Simulation summary

## MnAu2Al (Pmmm)
PBEsol results
magnetic moment per atom: 0.0 Bohr magnetons per atom
measured: MnAu2Al (L2_1, Fm-3m): saturation moment per atom 1.05 μB